Simulation summary

At the rev-vdW-DF2 on r2SCAN+rVV10 geometries level, the reaction Si-H + HBr → Si-Br + H2 of one molecule with one Si-H bond in a-SiCN:H with 21 at.% H (modeled as Si46N32C26H28) (single 1.5 Å bond chosen as typical, d(Si–H) = 1.50 Å and d(Si–C) = 1.78, 1.82, 1.97 Å at the attacked Si, leaving H coordinated to 1 Si) (remark: barely checked against measurements; the glass is a bond-switching model; other bonds change too; this glass's gap and easiest reactions may be those of defects; probably about 0.2 eV too low, to judge by coupled cluster on molecules) shows a reaction barrier measured from the free molecule and the empty glass of 0.52 eV and an activation energy relative to the molecule's lowest-energy state next to the bond of 1.06 eV.
According to r2SCAN on r2SCAN+rVV10 geometries, the reaction Te-O + H2O → Te-OH + H-O of one molecule with one Te-O bond in vitreous TeO2 (for one 2.11 Å Te–O bond chosen for its low-energy transition state, attacked Te coordinated by 4 O, leaving O by 2 Te, Te–O–Te angle 125°) (remark: barely checked against measurements; a learned potential made the glass; other bonds change too; probably about 0.2 eV too low, to judge by coupled cluster on molecules) has a reaction barrier measured from the free molecule and the empty glass of 0.31 eV and an activation energy relative to the molecule's lowest-energy state next to the bond of 0.60 eV.